{"compound": "Ni1 Ti2 (101) surface", "space_group": "I4/mcm", "system": "13.2-Å-thick slab", "method": "MEAM (force field)", "surface energy per unit area [J m-2]": 2.7}
{"compound": "Ti4RhAg", "space_group": "P4/mmm", "system": "(110) surface, 6.4 Å film", "method": "r2SCAN meta-GGA", "surface energy per unit area [J m-2]": 2.1}
{"compound": "Co5 Pd3 (11-20) surface", "space_group": "P3m1", "system": "3.9-Å-thick slab", "method": "MACE-MPA-0 (machine-learned potential)", "surface energy per unit area [J m-2]": 1.9}
{"compound": "Mo4 Ta5 V1 (101) surface", "space_group": "P4/mmm", "system": "9.4-Å-thick slab", "method": "SevenNet-0 (machine-learned potential)", "surface energy per unit area [J m-2]": 3.1}
{"compound": "zircon-type NdCrO4 (110) surface", "system": "5.1-Å-thick slab", "method": "DFT (PBEsol)", "surface energy per unit area [J m-2]": 0.6}
{"compound": "Au1 In1 Pd2 Sn2 (11-20) surface", "space_group": "P-3m1", "system": "9.1-Å-thick slab", "method": "HSE06 hybrid DFT", "remark": "doubtful: it includes the strain energy of another functional's geometry", "surface energy per unit area [J m-2]": 0.7}
{"compound": "Cu1 Ge2 Sr1 Zn1 (100) surface", "space_group": "P4/nmm", "system": "4.3-Å-thick slab", "method": "r2SCAN meta-GGA", "surface energy per unit area [J m-2]": 0.8}
{"compound": "Ag3 Au1 (010) surface", "space_group": "Cmcm", "system": "9.9-Å-thick slab", "method": "rMS-RPBEl", "remark": "doubtful: it includes the strain energy of another functional's geometry", "surface energy per unit area [J m-2]": 0.8}
{"compound": "Gd2Ge2O7", "space_group": "C2/m", "system": "(110) surface, 16.6 Å film", "method": "HSEsol", "remark": "doubtful: it includes the strain energy of another functional's geometry", "surface energy per unit area [J m-2]": 1.0}
{"compound": "Au4InSi", "space_group": "P-1", "system": "(100) surface, 8.9 Å film", "method": "HSE06 hybrid DFT", "remark": "doubtful: it includes the strain energy of another functional's geometry", "surface energy per unit area [J m-2]": 0.7}
{"compound": "C2 Hf1 Ta1 (100) surface", "space_group": "P4/nmm", "system": "4.8-Å-thick slab", "method": "HSE12s", "remark": "doubtful: it includes the strain energy of another functional's geometry", "surface energy per unit area [J m-2]": 4.0}
{"compound": "Cu2 I3 Rb1 (100) surface", "space_group": "Pnma", "system": "13.9-Å-thick slab", "method": "SCAN+rVV10", "remark": "doubtful: it includes the strain energy of another functional's geometry", "surface energy per unit area [J m-2]": 0.1}